Calculated properties

Within HSE06 ΔSCF on r2SCAN geometries, barium incorporated on the hafnium sublattice neighboring interstitial fluorine in monoclinic HfO2 (charge -3, on the O site with 3 Hf at 2.04 to 2.14 Å, atom: F with 3 Hf at 2.19 to 2.59 Å, 7 O at 2.32 to 2.81 Å and 1 Ba at 2.54 Å, part of the defect) (remark: such values missed their lab check, which had only other elements) is found to have a F 1s BE shift referenced to the fluorine-on-oxygen defect with charge +1 of -2.31 eV.
Within PBEsol on r2SCAN+rVV10 geometries, BaTiO3 (perovskite, 8 f.u.) with 1 Zn-for-Ti and 2 Nb-for-Ti substitutions (most stable configuration found, fully relaxed, monoclinic Cm, pseudocubic a ≤ b ≤ c) (remark: not checked against measurements) is found to have an average barium Born charge along a of 2.79 e, an average Born dynamical charge of Ba along b of 2.82 e, a mean barium Born dynamical charge along c of 2.82 e, an average zinc Born charge along a of 3.08 e, an average Born dynamical charge of Zn along b of 3.04 e and a mean zinc Born dynamical charge along c of 3.04 e.
Within r2SCAN-D4//ωB97X-D3(BJ), the gas-phase dissociative ionization e⁻ + ZrCl3(hfac) → ZrCl2(hfac) + Cl⁺ + 2 e⁻ (hfac: hexafluoroacetylacetonato) (remark: not checked against measurements) is found to have a thermodynamic threshold energy at 0 K of 16.61 eV.
Within RPBE//r2SCAN+rVV10, the reaction N(surface) + 3/2 F2(g) → 3 F(surface) + 1/2 N2(g) on GaN(0001) with a 3:4 F:top-layer Ga ratio, after substitution of 1.9 N nm⁻² by 3 F apiece (1.05 nm^2 surface supercell) (remark: not checked against measurements; the polar slab has an unscreened field) is found to have an average ΔE of reaction over the coverage range from zero to the present coverage of -8.80 eV.
Within HSE06, Al on Si's site next to interstitial H in Si2N2O [Cmc21] (in its lowest form at each charge) (remark: not checked against measurements) is found to have a relaxation volume ΔV_rel of the 0 charge state of 4.5 Å3, a slope of the defect formation energy versus biaxial strain in the (001) plane (tensile positive) for charge state 0 of -69 meV/% and a strain coefficient of the formation energy for uniaxial stress along [100], tension positive, charge state q = 0 of -33 meV/%.
Sulfur incorporated on the oxygen sublattice neighboring a vacancy on the silicon sublattice in quartz (SiO2) [P3_221] (charge -1, spin 1/2, about C1 symmetry, nucleus: O with 1 S at 1.63 Å and 1 Si at 1.65 Å, 1.63 Å from the atom with the most spin) was studied in DD-PBE0 on HSE06 geometries (remark: this charge is never the stable one), where its ¹⁷O Fermi contact term equals -5.03 MHz, its ¹⁷O dipolar hyperfine coupling T (A∥ = a_iso + 2T) equals -12.5 MHz, its nuclear quadrupole coupling constant of ¹⁷O equals -10.3 MHz and its N↑ − N↓ in the atom's Voronoi cell equals 0.062 electrons.
Within LDA, planar-constrained layered-hexagonal ZnO:S (S on 2.08% of anion sites) (no applied stress or strain, modeled with a Zn48O47S cell) (remark: not checked against measurements) is found to have a ΔE relative to wurtzite of 131.6 meV per formula unit.
The etch step (*Si)SiBr3 + Br(g) → *Si• + SiBr4(g) (Br• breaking the last Si-Si back bond; once the site has reacted with 2 HBr) on Si(111) with a full layer of H, one on each top Si atom (1.15 nm^2 surface supercell) was studied in rev-vdW-DF2//r2SCAN+rVV10 (remark: not checked against measurements; its electronic state is in doubt; without the halogen atom's spin-orbit coupling), where its overall reaction energy, separated reactants to separated products equals -2.01 eV.
Ge–O bond cleavage in Ge(OH)F2-OSiH3 (a cluster model of SiGe oxide) by H3PO4 in aqueous solution (microsolvated by 3 extra waters, 1 mol/L etchant, associative route) was studied in PBE0-D3(BJ)/SMD//B3LYP-D4 (remark: this method missed its lab check), where its ΔG‡(25 °C, largest rise from reactants or any earlier minimum, incl. off-path) equals 33.3 kJ mol⁻¹ and its log10(k_Eyring/s⁻¹) per bond at 25 °C with 1 mol/L etchant equals 7.0.
hydrolytic Si–Cl bond cleavage by aqueous acid (H3O⁺) in the Si(SiH3)3–Cl cluster model of halogen-etched Si (no explicit water beyond the model, etchant concentration 1 mol·L⁻¹, direct mechanism, no adduct formed) was studied in DLPNO-CCSD(T)/CBS//B3LYP-D4 plus ωB97M-V/SMD solvation (remark: this method missed its lab check; with so few waters the separated reactants lie too high, so the etchant seems too reactive), where its Gibbs free energy of the reactant complex relative to the separated reactants at 25 °C equals 31.2 kJ mol⁻¹, its ΔG‡ relative to separated reactants (Si-O forming, Si-Cl breaking, H transfer, 25 °C) equals 202.0 kJ mol⁻¹ and its ΔG of the product complex vs. separated reactants (25 °C) equals 70.0 kJ mol⁻¹.
An unsupported nanowire of diameter 0.48 nm with its axis along [0001], made of hexagonal NbSi2 [P6_222] (8 atoms per unit cell, composition Nb3Si5) was studied in PBEsol on rescaled r2SCAN geometries (remark: partly reconstructed from the ideal cut), where its electronic density of states at the Fermi energy, N(EF) equals 0.313 states/(eV atom).
An H atom (neighbours Ga at 1.64 Å (which has 5 O), Ga at 1.71 Å (4 O); nearest O at 2.25 and 2.38 Å) at interstitial H (charge -1; as H on metal; nearest metals Ga at 1.6 Å, Ga at 1.7 Å, Ga at 2.8 Å, Ga at 3.0 Å and Ga at 3.1 Å) in amorphous oxide of Ga and Zn in the atomic ratio 5:1 was studied in LAK on r2SCAN geometries (remark: such values missed their lab check, which had only other elements; a learned potential made the glass; usually not the lowest form at this charge), where its ²H quadrupole coupling constant C_Q equals 0.099 MHz and its EFG tensor asymmetry equals 0.09.